PBEsol run on Ni7Si3 in C2/m, no. 12 finished: formation energy = -0.6 eV/atom
r²SCAN+D3(BJ) run on MgCuAgI4 in I-4, no. 82 (remark: doubtful: it includes the strain energy of another functional's geometry) finished: formation energy = -0.8 eV/atom
r2SCAN run on InGa3As4 in Amm2, no. 38 finished: formation energy = -0.3 eV/atom
PBEsol run on Hf4Ti4C5 in R3m, no. 160 finished: formation energy = -0.8 eV/atom
PBEsol run on Ag2CuSnSe4 in I-4, no. 82 finished: formation energy = -0.2 eV/atom
rev-vdW-DF2 run on Ga6Te2Se3S in Cm, no. 8 finished: formation energy = -0.5 eV/atom
WC run on Y4CoNi2Ga in Pmm2, no. 25 (remark: doubtful: it includes the strain energy of another functional's geometry) finished: formation energy = -0.4 eV/atom
r²SCAN+rVV10 run on Mn2ZrGe2 in I4/mmm, no. 139 (remark: doubtful: it includes the strain energy of another functional's geometry) finished: formation energy = -0.5 eV/atom
LDA run on In3Te in Pnma (remark: doubtful: it includes the strain energy of another functional's geometry) finished: formation energy = -0.1 eV/atom
PBEsol run on Ga2AlAsSe3 in Cm, no. 8 finished: formation energy = -0.6 eV/atom
HSE06 run on layered perovskite Sr2RuO4 in I4/mmm (remark: doubtful: it includes the strain energy of another functional's geometry) finished: formation energy = -2.1 eV/atom
rev-vdW-DF2 run on MnPtSe2S2 in P2/m (remark: not the ground state) finished: formation energy = -0.5 eV/atom